- BaLaCuCoO5 in P4mm, No. 99: r2SCAN Néel transition temperature 435 K, T_ord (mean field) 815 K, paramagnetic Curie–Weiss temperature -858 K, spin-wave bandwidth 453 meV, maximum spin wave speed c_max 59 km/s, smallest spin wave velocity 6.4 km/s
- Sc3ZrSn2C2 in P3m1, No. 156: r2SCAN electric field gradient Vzz at Zr 3.62 ×10²¹ V/m², EFG asymmetry parameter η at the Zr site 0.00, magnitude of CQ(Zr) 15.4 MHz, highest-frequency Zr NQR line 4.62 MHz
- C7H11N3O3 in P-1, No. 2: r²SCAN+rVV10 Bader volume averaged over C sites 8.2 Å^3, Bader volume averaged over H sites 5.8 Å^3, Bader volume averaged over O sites 15.9 Å^3, Bader volume averaged over N sites 11.5 Å^3
- Ag3As11 in Cm, No. 8: r²SCAN+rVV10 volume 24 A^3/atom
- GdBi2O4F in P4/mmm: HSE06 computed smallest valence-to-conduction band separation at the same k-point 2.47 eV, bandgap calculated with spin–orbit coupling (SOC) 2.13 eV
- Dy2Fe12P7 in Pm, No. 6: r2SCAN incompressibility 125 GPa
- Ca2AsP in P-6m2: r²SCAN+rVV10 Bader volume averaged over Ca sites 14.4 Å^3, Bader volume averaged over As sites 36.8 Å^3, Bader volume averaged over P sites 34.1 Å^3
- Ti8Sn in I4/mmm, No. 139: r2SCAN B 109 GPa
- NaInBr2 in Fd-3m: HSE06 computed VBM–CBM gap 2.9 eV
- CsAgThS3 in Cmcm: r²SCAN+rVV10 formation energy -1.7 eV per atom
- C28H24N2O2S in C2, No. 5: r²SCAN+rVV10 C11 22.5 GPa, C12 6.8 GPa, C13 10.8 GPa, C22 15.0 GPa, C23 10.1 GPa, C33 16.6 GPa
- Cr7(PO4)6 in P-1, No. 2: r²SCAN+U average electron effective mass 6.60 m_0